compound  space group  method  remark  energy of mixing from MgZn2Se2Te and MgCd2Se2Te in the Cm structure [meV/atom]
triclinic MgZnCdSe2Te  P1  vdW-DF-cx  doubtful: it includes the strain energy of another functional's geometry  0.965